First-principles data

Task: estimate the SCAN result for Rb2TeO2F4 (space group I4/m).
Answer: energy of formation -2.26 eV per atom

Task: estimate the PBEsol result for Ru3GaGe2 (space group P63/mmc).
Answer: energy of formation 0.02 eV per atom

Q: What does PBEsol give for CaZn (space group Pnma)?
A: The energy of formation is -0.22 eV per atom.

Task: estimate the PBEsol result for CdSbSe2I (space group C2/m).
Answer: energy of formation -0.46 eV per atom

Q: What does r²SCAN give for Sr2AsI (space group R-3m)?
A: The energy of formation is -1.77 eV per atom.

Q: What does PET-OMAD-S (machine-learned potential) give for SrLi2SiTe4 (space group P-421m)?
A: The energy of formation is -0.58 eV per atom.

Q: What does LDA give for ReTiSe4 (space group Cmmm) (remark: doubtful: it includes the strain energy of another functional's geometry)?
A: The energy of formation is -0.45 eV per atom.

Q: What does RPA@PBEsol give for CoAlSn (space group I4mm) (remark: doubtful: it includes the strain energy of another functional's geometry)?
A: The energy of formation is 0.04 eV per atom.

Task: estimate the rMS-RPBEl result for Co2Mg3 (space group P-3m1) (remark: doubtful).
Answer: energy of formation 0.28 eV per atom

Task: estimate the rVV10 result for C8H6Cl2N2 (space group Pca21).
Answer: energy of formation -0.15 eV per atom

Q: What does r²SCAN give for Rb3OsSe4 (space group I4/mmm) (remark: doubtful)?
A: The energy of formation is -0.62 eV per atom.

Q: What does HSE06 give for U3Si2Ge2 (space group I4/mmm) (remark: doubtful: it includes the strain energy of another functional's geometry)?
A: The energy of formation is -0.29 eV per atom.

Task: estimate the SevenNet-0 (machine-learned potential) result for La4Au3Zn (space group Pmm2).
Answer: energy of formation -0.70 eV per atom

Q: What does BEEF-vdW give for Mo3PtS4Te4 (space group R3m) (remark: doubtful: it includes the strain energy of another functional's geometry)?
A: The energy of formation is -0.46 eV per atom.

Q: What does PBEsol give for Sc3BiO (space group Pm-3m)?
A: The energy of formation is -1.45 eV per atom.

Task: estimate the LDA result for HgInSbSe (space group R3m) (remark: doubtful: it includes the strain energy of another functional's geometry).
Answer: energy of formation -0.17 eV per atom

Task: estimate the GAM result for Fe5CoPd6 (space group Immm) (remark: doubtful: it includes the strain energy of another functional's geometry).
Answer: energy of formation -0.05 eV per atom

Task: estimate the PBEsol result for VMnFe4 (space group F-43m) (remark: doubtful).
Answer: energy of formation 0.01 eV per atom

Task: estimate the HSE06 result for Nb4W2RuCu (space group R-3m).
Answer: energy of formation -0.07 eV per atom

Q: What does PET-OMat-S (machine-learned potential) give for SrAu2ZnSn (space group F222) (ordered variant in F222)?
A: The energy of formation is -0.52 eV per atom.

Q: What does PET-MAD-S 1.6 (machine-learned potential) give for Ba4AsS3 (space group Pm-3m)?
A: The energy of formation is -2.07 eV per atom.

Task: estimate the LAK result for Na2AgAsS4 (space group I-4) (remark: doubtful: it includes the strain energy of another functional's geometry).
Answer: energy of formation -0.73 eV per atom

Task: estimate the r²SCAN result for K2SrMnV2O8 (space group P-3m1).
Answer: energy of formation -2.66 eV per atom

Task: estimate the WC result for BaYCuS3 (space group Cmcm) (remark: doubtful: it includes the strain energy of another functional's geometry).
Answer: energy of formation -1.80 eV per atom

Q: What does r²SCAN give for ordered Cs1.5Rb0.5KSb (space group P3m1)?
A: The energy of formation is -0.55 eV per atom.

Task: estimate the SG4 result for Lu3AlTe6 (space group R-3).
Answer: energy of formation -1.00 eV per atom

Q: What does r²SCAN give for Mn4NO (space group I41md) (remark: not the ground state; doubtful: it relaxed to a cell whose proportions differ from the given one's by over 8%)?
A: The energy of formation is -0.65 eV per atom.

Task: estimate the GAM result for Pt2CuAl4 (space group R-3m).
Answer: energy of formation -0.41 eV per atom

Q: What does AM05 give for ordered Na2AgI2.5Cl0.5 (space group C2/m) (remark: doubtful: it includes the strain energy of another functional's geometry)?
A: The energy of formation is -1.10 eV per atom.

Task: estimate the PBEsol result for Sc4BiSe3 (space group I4/mmm).
Answer: energy of formation -1.39 eV per atom

Task: estimate the r²SCAN result for BaCaHgAs2 (space group Cmc21).
Answer: energy of formation -1.10 eV per atom

Task: estimate the PBEsol result for Ag3CuS2 (space group I41/a).
Answer: energy of formation -0.07 eV per atom